Calculated properties

| Formula | Space group | System | Functional | Remark | Result |
|---|---|---|---|---|---|
| monoclinic CdZnSe4 | P21/c | - | GGA-PBEsol | - | harmonic average of the effective mass of holes over crystal directions 0.359 m_e; Hill shear modulus 24.18 GPa; aggregate Young's modulus Y (VRH) 64.39 GPa; Γ-point frequency of the computational cell's topmost phonon branch 261.2 cm^-1; ΔE_mix vs. Pa-3 CdSe2 and Pa-3 ZnSe2 3.544 meV/atom; Hill-averaged Poisson ratio 0.332 |
| Ag3AuC4N4S4 | P1 | - | r²SCAN | - | harmonic average of the effective mass of holes over crystal directions 1.251 m_e; ΔE_mix vs. C2/c AgCNS and C2/c AuCNS 2.713 meV/atom |
| Fr2NaAlCl6 | Fm-3m | - | r²SCAN | doubtful | harmonic average of the effective mass of holes over crystal directions 2.010 m_e |
| Cs2Ga2P2O | C2/m | - | GGA-PBEsol | - | harmonic average of the effective mass of holes over crystal directions 1.653 m_e; Hill shear modulus 22.97 GPa; aggregate Young's modulus Y (VRH) 56.22 GPa; Γ-point frequency of the computational cell's topmost phonon branch 623.4 cm^-1; Hill-averaged Poisson ratio 0.224; polycrystalline longitudinal elastic wave velocity vl 3.697 km s⁻¹ |
| LiLuS2 | I41/amd | - | GGA-PBEsol | - | harmonic average of the effective mass of holes over crystal directions 0.506 m_e; Hill shear modulus 43.97 GPa; aggregate Young's modulus Y (VRH) 107.0 GPa; single-crystal elastic constant C11 177.4 GPa; single-crystal elastic constant C12 30.47 GPa; single-crystal elastic constant C13 24.82 GPa |
| Mg2Cd2S3Se | Cm | - | TASK | doubtful | harmonic average of the effective mass of holes over crystal directions 0.754 m_e |
| monoclinic Nb2CdO6 | C2/m | - | GGA-PBEsol | - | harmonic average of the effective mass of holes over crystal directions 1.150 m_e; Hill shear modulus 46.56 GPa; aggregate Young's modulus Y (VRH) 122.7 GPa; Γ-point frequency of the computational cell's topmost phonon branch 833.5 cm^-1; Hill-averaged Poisson ratio 0.318; polycrystalline longitudinal elastic wave velocity vl 5.638 km s⁻¹ |
| Li2TlCl3 | P-4m2 | - | GGA-PBEsol | - | harmonic average of the effective mass of holes over crystal directions 1.564 m_e; Hill shear modulus 9.81 GPa; aggregate Young's modulus Y (VRH) 26.26 GPa; single-crystal elastic constant C11 44.34 GPa; single-crystal elastic constant C12 14.81 GPa; single-crystal elastic constant C13 21.96 GPa |
| monoclinic Zn2Sr4Sb3P | Cm | - | AM05 | - | harmonic average of the effective mass of holes over crystal directions 0.280 m_e |
| orthorhombic InMgLiO3 | Imm2 | - | PBEsol+D3(BJ) | doubtful | harmonic average of the effective mass of holes over crystal directions 1.148 m_e |
| Sn2ZrF8 | C2/m | sheet, 1 layer | rVV10 | doubtful | harmonic average of the effective mass of holes over crystal directions 1.718 m_e |
| triclinic ZrS2Br2 | P-1 | two-dimensional structure, 4-layer | r²SCAN+D3(BJ) | doubtful: the cell may not be fully relaxed | harmonic average of the effective mass of holes over crystal directions 2.546 m_e |
| orthorhombic Ga2PAs | Pmc21 | - | GGA-PBEsol | - | harmonic average of the effective mass of holes over crystal directions 0.181 m_e; Hill shear modulus 47.38 GPa; aggregate Young's modulus Y (VRH) 118.0 GPa; Hill-averaged Poisson ratio 0.245; empirical Vickers hardness estimate 7.155 GPa; polycrystalline longitudinal elastic wave velocity vl 5.416 km s⁻¹ |
| monoclinic Bi2SSeI2 | Pm | two-dimensional structure, 1 ML | r²SCAN+D3(BJ) | - | harmonic average of the effective mass of holes over crystal directions 0.928 m_e |
| trigonal Nb3KRb2O9 | P3m1 | - | GGA-PBEsol | doubtful | harmonic average of the effective mass of holes over crystal directions 1.685 m_e |
| monoclinic InSeO3F | P21/m | - | DFT-LDA | - | harmonic average of the effective mass of holes over crystal directions 1.500 m_e |
| monoclinic Mo2WSe4Te2 | Cm | two-dimensional structure, 1 ML | r²SCAN | - | harmonic average of the effective mass of holes over crystal directions 0.599 m_e |
| orthorhombic SiP2 | Pnma | two-dimensional structure, 1 ML | DFT-LDA | - | harmonic average of the effective mass of holes over crystal directions 2.224 m_e |
| HfP2O6F2 | P-3m1 | - | HSE12s | - | harmonic average of the effective mass of holes over crystal directions 2.114 m_e |
| monoclinic Ca4Mg2As2BiSb | Cm | - | AK13 | - | harmonic average of the effective mass of holes over crystal directions 0.613 m_e |
| monoclinic ScK3H6 | C2/m | - | r²SCAN+rVV10 | - | harmonic average of the effective mass of holes over crystal directions 1.806 m_e |
| monoclinic SnCdAt4 | P21/m | - | r²SCAN | - | harmonic average of the effective mass of holes over crystal directions 0.683 m_e |
| monoclinic ZnCa5O6 | C2/m | - | DFT-LDA | - | harmonic average of the effective mass of holes over crystal directions 1.044 m_e |
| monoclinic Al3GaAs2Sb2 | Pm | - | r²SCAN | - | harmonic average of the effective mass of holes over crystal directions 0.305 m_e; Hill shear modulus 38.75 GPa; aggregate Young's modulus Y (VRH) 96.80 GPa; Hill-averaged Poisson ratio 0.249; empirical Vickers hardness estimate 5.851 GPa; polycrystalline longitudinal elastic wave velocity vl 5.158 km s⁻¹ |
| orthorhombic Na2CsH2F | Immm | - | MS1 | - | harmonic average of the effective mass of holes over crystal directions 1.135 m_e |
| orthorhombic ZnCa2O3 | Cmc21 | - | r²SCAN+D3(BJ) | doubtful | harmonic average of the effective mass of holes over crystal directions 2.062 m_e |
| rhombohedral NbS2H | R3m | - | mTASK | - | harmonic average of the effective mass of holes over crystal directions 0.800 m_e |
| triclinic PdHf2S6 | P-1 | - | GGA-PBEsol | doubtful | harmonic average of the effective mass of holes over crystal directions 1.090 m_e |
| triclinic Sn2SiGeS4Se4 | P-1 | - | HSE12 | - | harmonic average of the effective mass of holes over crystal directions 0.425 m_e |
| orthorhombic ScSCl | Pmmn | two-dimensional structure, 2-layer | TPSS | - | harmonic average of the effective mass of holes over crystal directions 0.454 m_e |
| hexagonal MoTe2 | P-6m2 | - | TASK | - | harmonic average of the effective mass of holes over crystal directions 1.569 m_e |
| rhombohedral LaCsTe2 | R-3m | - | r²SCAN+D3(BJ)-ATM | - | harmonic average of the effective mass of holes over crystal directions 0.529 m_e |